Simulation summary

| compound | space group | system | method | remark | net spin moment [Bohr magnetons per atom] |
|---|---|---|---|---|---|
| MnSbO3 | C2/c | spins ferromagnetic | PBEsol+U | - | 0.80 |
| Co₂Pd₂Mn | R3m, No. 160 | ε_biax = +2.4% in the (0001) plane | PBEsol | doubtful | 1.53 |
| MoPtSe₂Te₂ | - | 2D form, keeping the ZrPtSe₂Te₂ lattice | r²SCAN | - | 0.33 |
| Ca2FeSbO6 | P21/m | - | optB88-vdW | not the ground state | 0.46 |